First-principles data

Within DFT (r2SCAN), CsNbO3 (space group P21/c) is found to have a shear modulus of elasticity of 17 GPa and a Young's modulus of 46 GPa.